Crystal	Space group	observed	Theory	Result
tetragonal Pb3RhSr	I4mm	-	DFT (PBEsol)	density 9.71 g/cm³; states at Fermi level 0.39 per eV per atom
RbB2F7	C2/c	-	r2SCAN+rVV10	density 2.64 g/cm³; energy above competing phases 20 meV/atom; cohesive energy 5.12 eV/atom
hexagonal Be3LaRh6Si	P-6m2	-	r2SCAN meta-GGA	density 8.96 g/cm³; energy above competing phases 200 meV/atom; cohesive energy 5.38 eV/atom; states at Fermi level 0.50 per eV per atom
monoclinic GeORb3S2	C2/m	-	r2SCAN+rVV10	density 3.52 g/cm³; energy above competing phases 68 meV/atom; cohesive energy 3.57 eV/atom
triclinic F18La5Lu	P1	-	r2SCAN meta-GGA	density 6.31 g/cm³; energy above competing phases 19 meV/atom; cohesive energy 6.13 eV/atom
orthorhombic BaF4Mg	Cmc21	density = 4.539 g/cm³ (orthorhombic, 293 K, X-ray density)	r2SCAN meta-GGA	density 4.54 g/cm³; energy above competing phases 4 meV/atom; cohesive energy 5.23 eV/atom
orthorhombic CaO6Ta2	Immm	-	r2SCAN meta-GGA	density 7.03 g/cm³; energy above competing phases 63 meV/atom; cohesive energy 7.12 eV/atom
rock-salt BaO	Fm-3m	density = 5.992 g/cm³, cohesive energy = 984 kJ/mol (heats of formation)	r2SCAN+rVV10	density 6.06 g/cm³; energy above competing phases -513 meV/atom; cohesive energy 5.37 eV/atom